DFT results

r²SCAN gives amorphous Si52Al34B14 oxynitride with 45% N (remark: a learned potential made the glass) a static dielectric constant ε0 of 6.92.
r²SCAN gives Se₀.₅₇As₀.₂Ge₀.₁₇Te₀.₀₆ glass (remark: a learned potential made the glass) a static dielectric constant ε0 of 9.64.
r²SCAN gives Si₀.₃₇Y₀.₃₄Hf₀.₂₉O₁.₈₃ glass (remark: a learned potential made the glass) a static dielectric constant ε0 of 13.0.
r²SCAN predicts that Hf₀.₆₁Ba₀.₃₉O₁.₆₁ glass (remark: a learned potential made the glass) has a static dielectric constant ε0 of 15.9.